Al(111) (clean surface), ordered monolayer of the carboxylic acid C13H26O2 (R-COOH → RCOO* + ½ H2, R = dodecyl), 4.15 molecules per square nanometre, with 2 in the computational cell | r2SCAN+rVV10 on rev-vdW-DF2 geometries (remark: not checked against measurements) | substrate work function before coating: 4.15 eV
OH-terminated amorphous InGaZnO4 (6.9 OH nm⁻²), band of the symmetric Zn-O stretch of O bonded to Al and two Zn (mixed with the Zn-O stretch of OH bonded to two Zn; In-O stretch of OH bonded to Al and In; one mode per cell) at the reacting site after the step O-AlCl2* + H2O → O-AlCl(OH)* + HCl (earlier: AlCl3 monomer binds at O-H and loses Cl as HCl), supercell cross-section 1.2 nm² | rev-vdW-DF2 (remark: such values missed their lab check in r2SCAN+rVV10; one small patch, and a learned potential made the glass; the product may have lower forms; less sure, as it couples to atoms that were held) | harmonic normal-mode frequency: 427 cm-1
4H-silicon carbide (#186), Ga(Si)-Vac(C) associate, charge-state-specific ground-state geometry | r²SCAN (remark: not checked against measurements) | minimum principal component of the elastic dipole tensor for q = 0 (positive = expansive): -2.8 eV | median of the three elastic dipole tensor eigenvalues for the defect with charge 0 (positive when the crystal tends to expand): -1.6 eV | maximum eigenvalue of the elastic dipole tensor P_ij for q = 0 (positive = expansive): 12.8 eV
gallium arsenide, O(As)-Vac(Ga) associate, spin-polarized, total moment 2 μB at charge state 0 and 1 μB at charge state -1 | HSE | configuration coordinate displacement ΔQ for the 0/-1 transition: 3.55 amu^½ Å | maximum atomic displacement between charge states 0 and -1: 0.20 angstrom
HF/HCl-induced Si–O scission in Si(OSiH3)(OH)2-OH (a cluster mimicking SiO2) in aqueous medium, 1 M pre-complexed etchant, +3 explicit H2O, associative route, alternative to the lowest route found | DLPNO-CCSD(T)/CBS//B3LYP-D4 plus ωB97M-V/SMD solvation (remark: this method missed its lab check) | Gibbs free energy of activation ΔG‡ at 25 °C for the greatest climb from the reactants or any previously reached minimum: 64.0 kJ mol⁻¹
Ga substituting for As near the pseudomorphic Al0.25Ga0.75As/GaAs(001) interface, d = 0.9 Å from interface 1 into GaAs, NN: 4 Ga | r²SCAN (remark: one site in one model; not converged with the cell's size; the same calculation in HSE06 missed its lab check) | thermodynamic charge-state transition energy (0/-1) from the valence band top of GaAs: 0.18 eV | thermodynamic charge-state transition energy (-1/-2) from the valence band top of GaAs: 0.56 eV
Zn on Zr's site in amorphous ZrB2, mean over sites | RPBE on r2SCAN geometries (remark: not checked against measurements; a learned potential made the glass) | site-substitution energy against elemental bulk Zn and Zr: 2.52 eV
reaction Si2H6* → 2 SiH3* on Ni/Si-terminated NiSi(111) precovered with 1.9 acac per nm², 1.54 nm² cell, acac: acetylacetonate | RPBE//rev-vdW-DF2 (remark: the path may rise further; only an estimate, as no saddle converged) | reverse activation barrier from the separately adsorbed products: 1.80 eV | transition-state energy referenced to the vapour-phase reactant: 1.16 eV
unmodified NiAl (110) surface, ordered monolayer of the phosphonic acid C8H19O3P (R-PO(OH)2 → RPO3H* + ½ H2, R = octyl), 4.33 molecules per square nanometre, with 1 in the computational cell | r2SCAN+rVV10 on rev-vdW-DF2 geometries (remark: not checked against measurements) | reaction energy per molecule relative to the uncoated surface and gas-phase molecules (negative = favorable): -2.98 eV | substrate work function before coating: 4.90 eV
the reaction TiCl* → Ti* + Cl* on Al-terminated Al3Ti(110) precovered with 10.7 C per nm², 1.4 nm² cell | rev-vdW-DF2 (remark: this method missed its lab check on clean surfaces' barriers; the surface itself rearranges; an adsorbed state may be short-lived; the layer has a lower arrangement that the search missed; may include a further rebuilding of the surface) | transition-state energy relative to the adsorbed reactant: 0.29 eV
amorphous Ga-Zn oxide (Ga:Zn = 2:1), Zn atom (bonded to 4 O; 2.54 Å from the defect) at interstitial H (charge +1; as a hydroxyl; nearest metals Zn at 2.4 Å, Zn at 2.5 Å, Ga at 2.6 Å, Zn at 2.7 Å and Ga at 3.0 Å) | HSE06 on r2SCAN geometries (remark: such values missed their lab check; a learned potential made the glass; includes a lasting rearrangement of the glass) | ⁶⁷Zn quadrupole coupling constant (C_Q): 16.4 MHz
Ta3N5 (amorphous), reaction Ta-N + H2 → Ta-H + H-N of one molecule with one Ta-N bond, single reaction site chosen for low E_TS and low E_product, 2.2 Å bond, first shell of attacked Ta: 6 N, of leaving N: 3 Ta, θ at N = 94° and 172° relative to the bond | rev-vdW-DF2 on r2SCAN+rVV10 geometries (remark: barely checked against measurements; a learned potential made the glass; probably about 0.2 eV too low, to judge by coupled cluster on molecules; the search is unsure in glasses with a metal; the attacked bond doesn't fully break) | E_TS (vs. free gas + empty glass): 0.78 eV | reaction barrier measured from the molecule's most stable state beside the bond: 0.21 eV